{"compound": "bare Co(0001)", "system": "ordered monolayer of the amine C18H39N (R-NH2 → RNH2*, R = octadecyl), 5.44 molecules per nm², 2 per cell", "method": "optB88-vdW on rev-vdW-DF2 geometries", "remark": "not checked against measurements", "ΔE_rxn per molecule (vs uncoated surface + gas, negative if favourable) [eV]": -2.80}
{"compound": "adsorbate-free Mo(110) surface", "system": "ordered monolayer of the thiol C2H6S (R-SH → RS* + ½ H2, R = ethyl), molecular coverage 4.77 nm⁻², 1 per periodic cell", "method": "optB88-vdW on rev-vdW-DF2 geometries", "remark": "not checked against measurements", "ΔE_rxn per molecule (vs uncoated surface + gas, negative if favourable) [eV]": -2.53}